First-principles data

According to GGA-PBEsol, Ag<sub>4</sub>Cu<sub>5</sub> (001) (P-1, No. 2) (17.5 Å film) has a work function of 4.2 eV.

According to r²SCAN+D3(BJ), vanadium on the Hf site in HfAt<sub>4</sub> (P-1, No. 2) (1 in 6) has a net spin moment of the cell of 1 μB and a largest spin moment on one atom of 1.774 μB.

At the DSH level, a neutral Pb monovacancy (next to 3 S and 2 Te) in Pb<sub>6</sub>S<sub>4</sub>SeTe (Cm, No. 8) (36-atom cell) shows a calculated widest gap near the Fermi level of 1.263 eV and a calculated gap between filled and empty levels of 1.263 eV.

According to GGA-PBEsol, Cr<sub>4</sub>InGeC<sub>2</sub> (P-6m2, No. 187) has a density of states within about 0.4 eV of the Fermi level of 0.972 states/eV per atom.

At the r²SCAN level, Al on the Ga site (site 2 of 2) in VGa<sub>3</sub> (I4/mmm, No. 139) (1 in 27) shows a substitution energy of -0.3 eV.

At the PET-OMAD-S+D3(BJ) (machine-learned potential) level, a neutral B-on-P antisite (site 3 of 4) in AlB3P4 (R3m) (32-atom cell, from the pure elements) shows a formation energy of 0.9 eV.

According to EV93, the (11-20) surface of LiRaFeF6 (P312) (10.6 Å film) has a largest spin moment on one atom of 4.196 μB.

At the GGA-PBEsol level, the (10-10) face of GaF<sub>3</sub> (gallium fluoride) (R-3c, No. 167) (4.3 Å film) (remark: doubtful: the cells may differ in a second way, such as a distortion that only some of them made, so their differences needn't come from the stated change) shows a calculated smallest direct gap of 4.764 eV. When bulk GaF3 (R-3c) is measured, the band gap is 9.8 eV.

According to GGA-PBEsol, the (010) face of TiSi (titanium monosilicide) (Cmcm, No. 63) (18.6 Å film) has a work function of 3.6 eV.

According to LDA, a neutral Te monovacancy (site 2 of 4) in TiMo<sub>3</sub>Te<sub>8</sub> (Cm, No. 8) (24-atom cell) has a density of states within about 0.4 eV of the Fermi level of 0.595 states/eV per atom.

At the r²SCAN level, Na5Li3 (Im-3m) shows a density of states within about 0.4 eV of the Fermi level of 0.434 states/eV per atom and an energy of mixing from Na and Li in the Im-3m structure of 44.07 meV/atom.

According to N12-SX, the (10-10) surface of 2H-CuAlO2 (P63/mmc) (4.9 Å film) has an electron affinity of 2.3 eV.

According to HSE, Zr substituting for Ca in Ca2Mg3Ir (P63/mmc) (1 in 12) has a density of states within about 0.4 eV of the Fermi level of 0.495 states/eV per atom.

At the BEEF-vdW level, Hf2S3Se (P21/m) shows a calculated widest gap near the Fermi level of 0.946 eV and a calculated gap between filled and empty levels of 0.946 eV.

According to WC, RuRh<sub>2</sub>Co (110) (P4/mmm, No. 123) (7.5 Å film) (remark: doubtful: it includes the strain energy of another functional's geometry) has a surface energy of 2.9 J/m2.

At the BEEF-vdW level, Au<sub>3</sub>Cu<sub>2</sub> (001) (C2/m, No. 12) (4.5 Å film) (remark: doubtful: the k-mesh, or the interpolation on it, may be too coarse) shows a density of states within about 0.2 eV of the Fermi level of 0.260 states/eV per atom.